rev-vdW-DF2 run on Ru(0001) with adsorbed CH2CH finished: net Bader charge on the adsorbate = -0.45 e, work function change on adsorption (one adsorbate per 1.02 nm²) = -0.33 eV, highest harmonic wavenumber of the adsorbate = 3075 cm-1